formula & space group & case & theory & remark & result & measured \\
\hline
cubic rhenium trioxide & Pm-3m & - & r²SCAN & - & electron-phonon resistivity at 300 K 6.0 μΩ cm & resistivity 10 μΩ cm (300 K) \\
Na3TeF & Pm-3m & +3.6% uniaxial strain along [111] & LDA & - & ε(0) 10.4 & - \\
Pd2MgCu3 & P4/mmm & constrained to the Pd2AgCu3 lattice & PET-OMAD-S (machine-learned potential) & without LO-TO splitting & highest Γ-point phonon frequency 285 cm-1 & - \\
FeAsS4 & C2/m & - & r²SCAN & not the ground state & magnetization M 0.17 Bohr magnetons per atom & - \\